Computed values

We ran r2SCAN+D3(BJ) on ordered MoS1.75Se0.25 [Cm] (+1.5% uniaxial deformation along [010], cell otherwise fixed) and found that its average nearest-neighbour interatomic distance is 2.409 angstrom, its shortest bond length from S to its first coordination sphere is 2.390 angstrom and its longest S bond length in the first coordination shell is 2.414 angstrom.